{"formula": "Co₇PtPd₆", "sg": "P4/mmm", "xc": "PW91", "near-Fermi-level density of states (DOS, window half-width ≈ 0.4 eV) [states/eV per atom]": 1.204, "spin polarization P close to the Fermi level [%]": -75.52, "maximum site-projected spin moment [Bohr magnetons]": 1.927}
{"formula": "Mo2VReS8", "sg": "Pmm2", "case": "+1% biaxial strain in the (010) plane", "xc": "LDA", "near-Fermi-level density of states (DOS, window half-width ≈ 0.4 eV) [states/eV per atom]": 0.360, "E_strain [meV/atom]": 2.294, "mean in-plane stress σ∥ (positive = tensile) [GPa]": 2.353}
{"formula": "FeSe", "sg": "Cmme", "xc": "r2SCAN", "near-Fermi-level density of states (DOS, window half-width ≈ 0.4 eV) [states/eV per atom]": 0.378, "maximum site-projected spin moment [Bohr magnetons]": 2.675}
{"formula": "NbSiC₂", "sg": "P3m1", "case": "ordering with P3m1 symmetry, 25% of pairs unlike", "xc": "r2SCAN", "near-Fermi-level density of states (DOS, window half-width ≈ 0.4 eV) [states/eV per atom]": 0.250}